Calculated properties

Formula & Space group & Case & Method & Remark & Result \\
\hline
F-terminated bixbyite In$_2$O$_3$(111) (3.4 F nm⁻²) & - & ligand transfer F* + AlCl(CH3)2 → Cl* + AlF(CH3)2, which hands Cl to a top In atom (originally bonded to 3 O and 3 F), 1.78 nm² slab cell & r2SCAN+rVV10 & the saddle may be that of another motion & Bader charge of the reacting F atom at the transition state -0.88 e; Bader charge of the reacting Al atom at the transition state 2.41 e; Bader charge of the reacting Cl atom at the transition state -0.66 e \\
HfO$_2$(001) (monoclinic, aminated, 3.8 bridging NH$_2$ + 3.8 bridging OH per nm²) & - & F atom (bonded to 2 Hf of the surface) of reacted MoF6 (split into F5Mo (on O) and F (on Hf)), adsorbed at an areal density of 0.95/nm² & PBEsol ΔSCF on r2SCAN+rVV10 geometries & not checked against measurements; the surface is metastable, as it has a lower form; other products may be lower & core-level F 1s binding-energy shift (relative to F bonded to Mo in gaseous MoF6) -3.68 eV \\
a-InGaO (In:Ga = 1:5) & - & Ga atom (bonded to 4 O; 3.52 Å from the defect) at an O vacancy holding two H (charge +2; as one H on metal and a hydroxyl; the missing O was bonded to 3 Ga; nearest metals Ga at 1.9 Å, Ga at 1.9 Å, Ga at 3.1 Å, Ga at 3.8 Å and Ga at 3.9 Å) & r²SCAN & such values missed their lab check; a learned potential made the glass; the sign means little, as η is near 1 & quadrupole coupling C_Q of ⁷¹Ga -18.8 MHz; field-gradient asymmetry η 1 \\
wurtzite aluminum nitride & - & zinc at the aluminum position neighboring gallium at the aluminum position, charge +1, spin 1, about Cs symmetry, nucleus: Al with 4 N at 1.87 to 1.91 Å, 1.91 Å from the atom with the most spin & HSE06 & - & quadrupole coupling eQVzz/h of ²⁷Al 4.44 MHz; field-gradient asymmetry η 0.44; net spin on the atom (in its Voronoi cell) -0.002 electrons; net s spin on the atom (in its PAW sphere) -0.003 electrons; net p spin on the atom (in its PAW sphere) -0.003 electrons; net d spin on the atom (in its PAW sphere) 0.004 electrons \\
4H-SiC & P63mc & Sc on Si's site next to interstitial C, in its lowest form at each charge & HSE06 & not checked against measurements & lowest principal value of the elastic dipole (positive if it expands the crystal) (charge +1, Fermi level at the valence band top) 5.5 eV; middle principal value of the elastic dipole (positive if it expands the crystal) (charge +1, Fermi level at the valence band top) 33.1 eV; highest principal value of the elastic dipole (positive if it expands the crystal) (charge +1, Fermi level at the valence band top) 45.5 eV \\
Ir adatom on Nb(100) & - & - & r2SCAN+rVV10 & - & distance to the nearest Nb atom (at the easiest hop's saddle) 2.39 Å; height above the clean surface's outermost atom (at the easiest hop's saddle) 1.99 Å; Bader charge (at the easiest hop's saddle) -1.07 e; magnitude of its Hirshfeld spin moment (at the easiest hop's saddle) 0.00 μB \\
a-InGaO (In:Ga = 3:1) & - & O atom (bonded to 1 In and 2 Ga at 1.82 to 2.14 Å), defect-free, melt-quenched sample 5 & r2SCAN with semicore states & such values missed their lab check; a learned potential made the glass & quadrupole coupling C_Q of ¹⁷O 5.70 MHz \\
Hf$_{0.5}$Zr$_{0.5}$O$_2$:Y (Pca2₁, 12.5% cation-site substitution, 3.12% of O sites vacant for charge balance) & - & in-plane cell vectors of the polar phase's (001) plane scaled by +2% biaxial strain, own orientation of lowest energy, one special quasi-random Hf$_{14}$Zr$_{14}$Y$_4$O$_{62}$ cell & HSE06 on r2SCAN+rVV10 geometries & not checked against measurements & highest filled level relative to the polar Pca21 film's (aligned at the anions) -0.02 eV; lowest empty level relative to the polar Pca21 film's (aligned at the anions) 0.04 eV \\
glassy Sc$_2$O$_3$ & - & one He atom, at one cell's bottleneck, in a ring of 5 Sc and 5 O atoms, centred 1.62 Å from the nearest atom of the undisturbed glass, closest contact He to O 2.03 Å & r2SCAN on r2SCAN+rVV10 geometries & not checked against measurements; a learned potential made the glass; bonds of the glass change & barrier to permeation (highest point of the easiest path through the glass, relative to the free gas) 1.76 eV; barrier to diffusion (highest point of the easiest path through the glass, relative to the lowest site) 1.16 eV \\
ordered Mg$_{0.75}$Cd$_{0.25}$Te & P$\bar{4}$3m, #215 & boron at the tellurium position, ordered alloy & r2SCAN+rVV10 with HSE06 band edges & a charge may not be stable; a further charge may be stable & highest stable charge 4 e \\
MoOF$_4$* → MoOF$_3$* + F* on Mo(110) precovered with 14.3 Zn/nm² & - & slab cell with a surface area of 1.12 nm² & r2SCAN+rVV10//rev-vdW-DF2 & the same calculation in rev-vdW-DF2 missed its lab check on clean surfaces' barriers; DFT didn't follow the whole path; it binds differently on the clean surface & energy of the transition state less that on the clean surface, both relative to the gas 3.04 eV \\
a-GaZnO (Ga:Zn = 5:1) & - & Ga atom (bonded to 4 O; 3.80 Å from the defect) at an O vacancy holding one H (charge +1; as H on metal; the missing O was bonded to 3 Ga and 1 Zn; nearest metals Ga at 1.7 Å, Ga at 2.1 Å, Ga at 2.3 Å, Zn at 2.8 Å and Ga at 3.5 Å) & LAK on r2SCAN geometries & such values missed their lab check; a learned potential made the glass & quadrupole coupling C_Q of ⁷¹Ga -18.6 MHz \\
Ni-segregated Ru(0001)/TaN(0001) coincidence interface, with TaN in the WC prototype and N-terminated & - & 1.01 nm² of interface per solute atom, surface cell ratio 16:13, relative rotation 13.9°, residual TaN strain 2.2% / 2.2% & RPBE & not checked against measurements; an idealized interface, with no sites tried inside the TaN & segregation energy from a substitutional site in bulk Ru (negative if bound) (most stable site) -0.54 eV \\
reaction IrCp(CO)2* → Ir(CO)2* + (Cp)* on Ir(111) precovered with 7.4 O per nm² & - & slab cell with a surface area of 1.61 nm² & optB88-vdW//rev-vdW-DF2 & the same calculation in rev-vdW-DF2 missed its lab check on clean surfaces' barriers; the barrier may be far too high, as the path may not begin at the reactant's lowest pose; DFT didn't follow the whole path & activation barrier from the adsorbed reactant 1.25 eV; energy of the transition state relative to the gas-phase reactant -1.05 eV \\
amorphous 3:1:1 indium-gallium-zinc oxide & - & In atom (bonded to 6 O; 3.52 Å from the defect) at an O vacancy with one H 2.7 Å away (charge -1; as H on metal; the missing O was bonded to 4 In; the metals nearest to the vacant site are In at 1.9 Å, In at 2.3 Å, In at 2.6 Å, In at 2.7 Å and In at 2.8 Å) & HSE06 on r2SCAN geometries & such values missed their lab check, which had only other elements; a learned potential made the glass; it may ionize in a larger cell; metals trap two of the electrons, and in HSE06 such forms are almost never as stable as charge +1 & quadrupole coupling C_Q of ¹¹⁵In 387 MHz \\
underdense amorphous InGaZnO$_4$ of density 5.24 g/cm³ & - & O atom (neighbours Ga at 1.87 Å (which has 4 O), Zn at 1.89 Å (3 O), Zn at 2.06 Å (4 O), Zn at 2.12 Å (4 O); 3.26 Å from the defect) at an O vacancy (charge +2; the missing O was bonded to 2 Ga and 2 Zn; nearest metals Zn at 1.8 Å, Zn at 2.5 Å, Ga at 2.5 Å, Ga at 2.6 Å and Zn at 3.5 Å), smeared by 1 eV, energy axis anchored to the peak position measured for ZnO & LAK with a full core hole on r2SCAN geometries & such values missed their lab check; a learned potential made the glass; includes a lasting rearrangement of the glass & peak energy of the O K-edge absorption (5th of 5 peaks) 546.5 eV \\
bare CoSi2(111), ending in a Si-Co-Si trilayer & - & Cl atom (bonded to Mo, and to Si and Co of the surface) of intact adsorbed MoOCl4, coverage 0.91 per nm² & PBEsol ΔSCF on r2SCAN+rVV10 geometries & not checked against measurements; partly dissociated, with a bond stretched by over 18%; at best metastable, as a reacted form is lower & core-level Cl 2p3/2 binding-energy shift (relative to Cl bonded to Mo in gaseous MoOCl4, after adding the adsorbate-free surface's work function) -1.94 eV \\
amorphous 4:1:1 indium-gallium-zinc oxide & - & O atom (bonded to 4 In at 2.16 to 2.41 Å), defect-free, melt-quenched sample 5 & r2SCAN with semicore states & such values missed their lab check; a learned potential made the glass; the sign means little, as η is near 1 & quadrupole coupling C_Q of ¹⁷O 1.50 MHz \\
amorphous In-Zn oxide (In:Zn = 1:3) & - & O atom (neighbours Zn at 1.91 Å (which has 3 O), Zn at 1.97 Å (4 O), Zn at 2.02 Å (4 O), Zn at 2.03 Å (4 O); 2.91 Å from the defect) at an O vacancy holding one H (charge +1; as H on metal; the missing O was bonded to 1 In and 3 Zn; nearest metals Zn at 1.8 Å, Zn at 2.0 Å, In at 2.4 Å, Zn at 2.5 Å and Zn at 3.0 Å) & LAK ΔSCF on r2SCAN geometries & not checked against measurements; a learned potential made the glass; without the cell's charged background, about 0.2 eV higher per unit of positive charge & core-level O 1s binding-energy shift (relative to its element's mean in the defect-free film) 0.28 eV \\
hexagonal GaN (P63mc) in which Cl substitutes for 1.39% of the N (dopant concentration 6.1×10²⁰ cm⁻³) & - & periodically repeated neutral dopants, lattice constants fixed at the undoped r2SCAN values, no SOC & LAK on r2SCAN geometries & the same calculation in HSE06 missed its lab check & optical effective mass along c (undoped host with as many electrons in rigid bands) 0.427 m_e; optical effective mass perpendicular to c (undoped host with as many electrons in rigid bands) 0.478 m_e \\
Si(110), with one H on each top Si atom & - & etch step (*Si)(*SiH)2SiBr + Br(g) → (*SiH)2SiBr2 + *Si• (Br• breaking the Si-Si back bond), 1.25 nm² cell & HSE06-D3(BJ)//r2SCAN+rVV10 with a ωB97M-V cluster correction & r2SCAN+rVV10 missed its lab check on barriers; a barrierless path may exist; a lower path may exist; semilocal DFT tends to lower or remove radicals' barriers; the etchant has already bound at the start; the saddle may be that of another motion & activation barrier (from an intermediate) 0.44 eV \\
ordered Hf$_{0.5}$Zr$_{0.5}$O$_2$ & Pc, #7 & missing hafnium atom neighboring tungsten at the hafnium position, polar orthorhombic phase, Hf and Zr in alternate (001) planes, charge -1, spin 1/2, about C1 symmetry, nucleus: O with 1 Hf at 2.12 Å, 1 Zr at 2.15 Å and 1 O at 2.23 Å, with the most spin & r2SCAN on HSE06 geometries & this charge is never the stable one & quadrupole coupling eQVzz/h of ¹⁷O -13.2 MHz; net spin on the atom (in its Voronoi cell) 0.797 electrons \\
Ru(0001)-p(2×2)-O (θ = 1/4, hcp sites) & - & C atom (in C14H17Ru; bonded to H, 2 C and Ru; one of 7 alike) of the adsorbed product of the step Ru(EtCp)2 → C14H17Ru* + H* (Ru(EtCp)2 dissociates at a C-H bond of an ethyl's CH3), adsorbed at an areal density of 0.99/nm² & RPBE ΔSCF on r2SCAN+rVV10 geometries & not checked against measurements; the product may have lower forms & core-level C 1s binding-energy shift (relative to C bonded to H, 2 C and Ru in gaseous Ru(EtCp)2, the lower in binding energy of 2 such, after adding the adsorbate-free surface's work function) -0.31 eV \\
alpha-Al$_2$O$_3$ (0001) after chlorination, with 5.1 singly coordinated Cl and 5.1 bridging OH per nm² & - & etch step *AlCl + HF(g) → *AlCl-F + H (on 1 O) (HF splitting its H-F bond), A$_{cell}$ = 1.37 nm² & transition-state theory on r2SCAN+rVV10 & not checked against measurements; the saddle may be that of another motion & log10 of the rate of crossing the barrier in s⁻¹ (from the gas at 1 Torr, per free site, 250 °C) 4.4; log10 of the rate of crossing the barrier in s⁻¹ (from the gas at 1 Torr, per free site, 600 °C) 3.6; log10 of the rate constant of crossing the barrier in s⁻¹ (from the adsorbed state, 25 °C) 8.0; log10 of the rate constant of crossing the barrier in s⁻¹ (from the adsorbed state, 250 °C) 9.9; log10 of the rate constant of crossing the barrier in s⁻¹ (from the adsorbed state, 600 °C) 10.9 \\
CdI2-type hafnium disulfide & - & rhodium at the hafnium position, optimal growth conditions for doping, Rh at -1.17 eV and Hf at -4.82 eV on a chemical-potential scale where the pure elements are 0 & r2SCAN+rVV10 with HSE06 band edges & the defect may not keep this charge in a larger cell; not checked against measurements & formation energy with Fermi level at valence band top (charge +1) 1.88 eV \\
clean InSb(110) surface & - & reaction Zn(CH3)2(g) → ZnCH3* + CH3* (dissociative adsorption; ZnCH3 goes to the Sb atom and CH3 to the In atom) at two bonded surface atoms (bare In and bare Sb), in-plane supercell area 1.80 nm² & HSE06-D3(BJ)//r2SCAN+rVV10 & not checked against measurements & adsorption energy before reaction (negative if bound) -0.86 eV; reaction energy (from the separated reactants to the product) -1.08 eV \\
F-modified monoclinic ZrO$_2$(001) carrying 7.5 bridging F per nm², after each of 1.9 O per nm² was replaced by 2 F & - & removal of one surface atom as ZrF4(g), 1.07 nm² slab cell & rev-vdW-DF2//r2SCAN+rVV10 & not checked against measurements; a rebuilt layer, which a real surface needn't reach; an upper bound & removal energy (at the easiest site found, with any ligands taken from the surface) 3.80 eV \\
hexagonal La$_2$O$_3$(0001), initially bare, with 5.8 O per nm² each replaced by 2 Cl & - & 1.20 nm² slab cell & r2SCAN+rVV10 & a rebuilt layer, which a real surface needn't reach & mean Bader charge before the modification (lifted surface La bonded to 4 Cl of the added atoms) 2.09 e; mean Bader charge after the modification (lifted surface La bonded to 4 Cl of the added atoms) 2.10 e; mean length of the intact back bonds to O before the modification (lifted surface La bonded to 4 Cl of the added atoms) 2.561 Å; mean length of the intact back bonds to O after the modification (lifted surface La bonded to 4 Cl of the added atoms) 2.287 Å \\
electron-induced dipolar dissociation of gaseous SnF$_4$(NH$_3$) into F⁻ and SnF$_3$(NH$_3$)⁺ & - & - & CCSD(T)//ωB97X-D3(BJ) & not checked against measurements & thermochemical threshold energy at 0 K 9.26 eV \\
second transition state in the aqueous cleavage of the Si-O bond of Si(CF3)(OH)2-OSiH3 (a cluster model of a low-k film or a silane's monolayer) by HF2⁻ & - & 3 further explicit waters, etchant at 1 mol/L, associative path; at this point: H transfer & B3LYP-D4/C-PCM & the vibrations don't confirm a saddle & Si-O distance (bond to the leaving group) 1.880 Å \\
adsorbate-free RuO$_2$(110) & - & ordered monolayer of the thiol C4H10S (R-SH → RS* + H*, R = butyl, H* on a surface anion), packing density 3.4 molecules/nm², 2 per supercell & rev-vdW-DF2 & this kind of calculation missed its lab check; r2SCAN+rVV10's magnetism here may be an artefact; without spin, though the layer may be magnetic & monolayer thickness (from the uncoated surface's top atom to the molecules', not counting H) 4.4 Å \\
regular interfacial Si-N bond at polar 4H-SiC faces covered by nitrided SiO$_2$ & - & 1.6 Å into the amorphous SiO2 from interface 1, the Si face, (0001), of 4H-SiC against nitrided SiO2, total charge 0, reaction: Si-N + HF → Si-F + H-N & HSE06 + transition-state theory with a kT/h prefactor & one path at one site in one model; may include a change elsewhere in the stack; not checked against measurements & log10 of the zero-point-corrected forward rate per second (at 125 °C) -1.6; log10 of the zero-point-corrected forward rate per second (at 400 °C) 4.6; log10 of the zero-point-corrected reverse rate per second (at 125 °C) -1.9; log10 of the zero-point-corrected reverse rate per second (at 400 °C) 4.4 \\